Calculated properties

clean (111) facet of Pt, HfCl4 adsorbed on a full inhibitor layer of acetylacetone (enol) (bound by Hacac → C5H7O2* + ½ H2; 2.4 per nm²), 1.67 nm² supercell
functional: r²SCAN+rVV10
shortest distance from the molecule's Cl to the surface's Pt: 2.65 Å
closest approach of the molecule's Hf to any inhibitor O atom: 2.12 Å
height of the precursor Hf atom above the topmost heavy atom of the undisturbed layer: 0.9 Å
adsorbate net charge from Bader analysis: -0.02 e